crystal & space group & functional & calculated E_g [eV] \\
\hline
YNi2Ga2C & P4/mmm & HSE & 0.00 \\